DFT results

Formula, System, Theory, Remark, Result
"Si(110), with one H on each top Si atom, then modified (added HF: 2.4 per nm²)", "recoil ejection of SiF3 from the surface, kick along the outward normal to the group SiF3 as a whole, which has 1 Si-Si bond to the surface and whose Si lies 0.95 Å below the highest atom, 1.25 nm² cell at 0 K", HSE06 on r2SCAN geometries, the same calculation in r2SCAN missed its lab check on differences between elements' cohesive energies, ΔE for removal of neutral SiF₃ to infinity (all atoms frozen) 3.08 eV
"aminated monoclinic HfO2(001), with 3.8 bridging NH2 and 3.8 bridging OH per nm², then modified (added HF: 0.9 per nm²)", "recoil ejection of F from the surface, F recoil perpendicular to and away from the surface, site 1.60 Å below the outermost atom, 2 F–Hf surface bonds, cell area 1.06 nm², 0 K", HSE06 on r2SCAN geometries, not checked against measurements, energy to remove a neutral F atom to infinity without relaxation 7.19 eV
initially clean Cu(111) surface with F at a coverage of 6.1 × 10¹⁴ cm⁻², "recoil ejection of F from the surface, PKA: outermost F with 3 F–Cu bonds to the surface, direction: outward normal, cell: 0.66 nm², temperature: 0 K", PBEsol on r2SCAN geometries, the same calculation in r2SCAN missed its lab check on differences between elements' cohesive energies, energy to remove a neutral F atom to infinity without relaxation 4.28 eV
reconstructed variant of F-bearing amorphous SiO₂, "recoil ejection of SiF from the surface, SiF launched as a whole along the outward normal, its Si having 3 bonds to surface O and lying 1.22 Å below the outermost atom, 1.45 nm² surface cell, T = 0 K", r2SCAN+rVV10 on r2SCAN geometries, not checked against measurements; a learned potential made the glass, ΔE for removal of neutral SiF to infinity (all atoms frozen) 16.44 eV
"initially bare TiN(111), ending in Ti, then modified (N replaced by 3 Cl: 1.1 per nm²)", "recoil ejection of Cl from the surface, kick along the outward normal to the Cl atom, which has 3 Cl-Ti bonds to the surface and is outermost, 0.93 nm² cell at 0 K", PBEsol on r2SCAN geometries, not checked against measurements, energy to remove a neutral Cl atom to infinity without relaxation 5.37 eV
"rearranged form of amorphous Al2O3 with OH, then modified (OH replaced by F: 3.6 per nm²)", "recoil ejection of AlF from the surface, kick along the outward normal to the group AlF as a whole with ligands that it shared with its neighbours, which has 4 Al-O and 1 F-Al bonds to the surface and whose Al lies 2.39 Å below the highest atom, 1.11 nm² cell at 0 K", r2SCAN+rVV10 on r2SCAN geometries, not checked against measurements; a learned potential made the glass, ΔE for removal of neutral AlF to infinity (all atoms frozen) 14.00 eV
"rearranged form of amorphous InGaZnO4 with OH, then modified (added HF: 0.9 per nm²)", "recoil ejection of F from the surface, kick along the outward normal to the F atom, which has 1 F-Ga bond to the surface and lies 0.22 Å below the highest atom, 1.16 nm² cell at 0 K", RPBE on r2SCAN geometries, not checked against measurements; a learned potential made the glass, energy to remove a neutral F atom to infinity without relaxation 5.29 eV
initially clean Mo(110) surface with F at a coverage of 3.6 × 10¹⁴ cm⁻², "recoil ejection of F from the surface, PKA: outermost F with 3 F–Mo bonds to the surface, direction: outward normal, cell: 0.84 nm², temperature: 0 K", r2SCAN+rVV10 on r2SCAN geometries, the same calculation in r2SCAN missed its lab check on differences between elements' cohesive energies, energy to remove a neutral F atom to infinity without relaxation 5.49 eV
"fluorinated MgO(111), with 13.1 bridging F per nm²", "recoil ejection of MgF3 from the surface, whole-group outward normal kick of MgF₃ (shared ligands counted), surface bonds 3 Mg-O + 6 F-Mg, Mg depth 0.96 Å below the highest atom, 0.91 nm² cell at 0 K", HSE06 on r2SCAN geometries, not checked against measurements, ΔE for removal of neutral MgF₃ to infinity (all atoms frozen) 14.92 eV